Calculated properties

We ran GGA-PBE on ordered Mg₀.₅Zn₀.₅Se (P3m1) (remark: doubtful: it includes the strain energy of another functional's geometry) and found that its formation energy is -0.95 eV atom⁻¹.
We ran GGA-PBE on Ti2ZnSi (Pmmm) (remark: doubtful: it includes the strain energy of another functional's geometry) and found that its formation energy is -0.39 eV atom⁻¹.
When Cr₂SbTe (P6̄m2) is calculated with LDA (remark: doubtful: it includes the strain energy of another functional's geometry), the formation energy is 0.15 eV atom⁻¹.
We ran LDA on the niobium molybdenum telluride NbMo₃Te₈ (Pm) (remark: doubtful: it includes the strain energy of another functional's geometry) and found that its formation energy is -0.33 eV atom⁻¹.
We ran BLYP on TiTaCN (R3m) (remark: doubtful: it includes the strain energy of another functional's geometry) and found that its formation energy is -1.21 eV atom⁻¹.
We ran GGA-PBE on zinc-blende InP (F4̄3m) and found that its formation energy is -0.23 eV atom⁻¹. When it is measured, the formation enthalpy is -22 kcal/mol (sphalerite, 298 K).
We ran PET-OMat-S+D3(BJ) (machine-learned potential) on Al₂SbBi (I4̄2d) and found that its formation energy is 0.07 eV atom⁻¹.
We ran r²SCAN on Pd₃Cu₃In₂ intermetallic (Pmm2) and found that its formation energy is -0.31 eV atom⁻¹.